PBE+D3(BJ) run on PtSSe in P21/m, two-dimensional structure, 2L finished: EA = 4.67 eV
GGA-PBE run on TaNbP2 in Imm2, (100) surface, 8.3 Å film finished: WF = 4.73 eV
GGA-PBEsol run on C4Ge5Si4Sn3 in Cm finished: formation enthalpy = 0.20 eV atom⁻¹
PET-OMat-S (machine-learned potential) run on Ag10NiPdSn4 in Fmm2 finished: volume per atom = 18.6 Å^3/atom
PBE+D3(BJ) run on MoSe4Ta in C2/m, two-dimensional structure, number of layers: 1 finished: formation enthalpy = -0.61 eV atom⁻¹
RPBE run on Co4Rh in I4/m finished: theoretical band gap Eg = 0.00 eV
MACE-MPA-0 (machine-learned potential) run on CoCs2F6Li in R-3m finished: volume per atom = 17.4 Å^3/atom
LAK run on GeO8Zr3 in I-42m finished: theoretical width of the largest electronic gap close to EF = 4.648 eV, theoretical gap between the highest occupied and lowest unoccupied levels = 4.648 eV